1. tetragonal Li$_2$FeInO$_4$ in I$\bar{4}$m2, no. 119: HSE06 double refraction at 193 nm calculated from HSE06 hybrid-functional bands 0.760, n(193 nm, HSE06) 1.75
2. monoclinic Ag$_2$MgF$_8$ in P2$_1$/c, no. 14: HSE06 double refraction at 193 nm calculated from HSE06 hybrid-functional bands 0.213
3. ilmenite-type MnGeO3 in R-3: HSE06 double refraction at 193 nm calculated from HSE06 hybrid-functional bands 0.091, n(193 nm, HSE06) 2.18